DFT results

Au2SeBr3 (P-1) | r2SCAN+rVV10 | hole effective mass along a direction 5° from [011]: 0.37 m_0 | hole effective mass along a direction 25° from [11−1]: 1.4 m_0 | hole mass 27° off the a-axis: 2.1 m_0
rhombohedral Sc4RhPdGa2 (R-3m) | DFT-r2SCAN | Sc 3d orbital occupancy per atom: 1.8 | centroid of the occupied Sc 3d PDOS (EF = 0): -2.17 eV | Rh 4d orbital occupancy per atom: 8.3 | centroid of the occupied Rh 4d PDOS (EF = 0): -2.74 eV | Pd 4d orbital occupancy per atom: 9.2 | centroid of the occupied Pd 4d PDOS (EF = 0): -3.55 eV